crystal & symmetry & case & method & remark & principal ⁷⁵As hyperfine value (smallest in size) [MHz] & principal ⁷⁵As hyperfine value (middle in size) [MHz] & principal ⁷⁵As hyperfine value (largest in size) [MHz] \\
\hline
zinc-blende GaAs & F-43m & As on Ga's site next to Sn on Ga's site, charge 0, spin 1/2, about Cs symmetry, nucleus: As with 4 Ga at 2.44 to 2.45 Å, 5.56 Å from the atom with the most spin & HSE06 & the isotropic part lacks core polarization; in a test radical the isotropic part was over 25% off the all-electron value & 47.6 & 48.7 & 60.8 \\
wurtzite GaN & P63mc & As on N's site next to Fe on Ga's site, charge 0, spin 5/2, about C3v symmetry, nucleus: As with 3 Ga at 2.27 Å and 1 Fe at 2.30 Å, part of the defect, 2.3 Å from the atom with the most spin & HSE06 & the isotropic part lacks core polarization; in a test radical the isotropic part was over 25% off the all-electron value & 61.4 & 61.4 & 93.2 \\